Calculated properties

* (2×1)-reconstructed Si(100) surface with each dimer capped by one OH and one H and all OH on the same side of the row, band of the rock of CH3 bonded to Si (the highest in wavenumber of 3 such; 3 modes per cell) at the reacting site after the step O-H* + SiMe3(NMe2) → O-SiMe3* + HNMe2, cell area 1.2 nm²: r²SCAN+rVV10 (remark: not checked against measurements; this method's intensities are noisy on Si and Ge, and weak ones by twofold or more; the product may have lower forms) surface-normal component of the infrared intensity per cell 69 km/mol
* hydroxylated α-cristobalite SiO2(101) (single silanols, 4.9 OH/nm²), band of the O-H stretch of OH bonded to Ru and Si (one mode per cell) at the reacting site after the step O-H* + Ru(EtCp)(dmpd) → O-Ru(EtCp)* + Hdmpd (dmpd = 2,4-dimethylpentadienyl), cell area 1.6 nm²: r²SCAN+rVV10 (remark: not checked against measurements; the product may have lower forms) surface-normal component of the infrared intensity per cell 7.7 km/mol